Simulation summary

When MoWSi2O8 (Immm) is calculated with PBE (remark: doubtful: it includes the strain energy of another functional's geometry), the energy of mixing from MoSiO4 and WSiO4 in the Cmmm structure is -11.37 meV/atom.